Computed values

SevenNet-l3i5 (machine-learned potential) run on rubidium nickel tribromide (RbNiBr3) (P63/mmc, hexagonal), (10-10) face, 18.8-Å-thick slab (remark: not the ground state) finished: surface energy γ = 0.06 J m-2
hybrid DFT (HSE06) run on Pb2HgS3 (C2/m), (100) surface, 6.0 Å film finished: surface energy γ = 0.50 J m-2
SevenNet-0 (machine-learned potential) run on Sc4SiSe3(100) surface (I4/mmm, tetragonal), 10.8-Å-thick slab finished: surface energy γ = 0.55 J m-2
hybrid DFT (HSE06) run on SrCa2Al(110) surface (P4/mmm, tetragonal), 5.3-Å-thick slab (remark: doubtful: it includes the strain energy of another functional's geometry) finished: surface energy γ = 0.47 J m-2
hybrid DFT (HSE06) run on CsRbBr2F2 (I4mm), (100) surface, 4.2 Å film finished: surface energy γ = 0.18 J m-2
DFT (r2SCAN) run on Y2Pt6Si(0001) surface (R-3m, rhombohedral), 11.5-Å-thick slab finished: surface energy γ = 1.01 J m-2
PET-OMat-S+D3(BJ) (machine-learned potential) run on MgZn2SSe2(010) surface (Imm2, orthorhombic), 10.0-Å-thick slab finished: surface energy γ = 0.63 J m-2
hybrid DFT (HSE06) run on ordered Cd0.5Zn0.5S0.75Se0.25(11-20) surface (R3m, rhombohedral), 10.0-Å-thick slab finished: surface energy γ = 0.36 J m-2
hybrid DFT (HSE06) run on HfTaCN(11-20) surface (R-3m, rhombohedral), 6.3-Å-thick slab (remark: doubtful: it includes the strain energy of another functional's geometry) finished: surface energy γ = 3.21 J m-2
DFT (LDA) run on Y3RhGa3Sn2(10-10) surface (P-62m, hexagonal), 18.6-Å-thick slab (remark: doubtful: it includes the strain energy of another functional's geometry) finished: surface energy γ = 1.12 J m-2
DFT-PBEsol run on LaPdSi (I41md), (100) surface, 8.5 Å film finished: surface energy γ = 1.36 J m-2
hybrid DFT (HSE06) run on ordered Ga0.6Al0.4P0.6Sb0.4(100) surface (Imm2, orthorhombic), 8.1-Å-thick slab finished: surface energy γ = 0.68 J m-2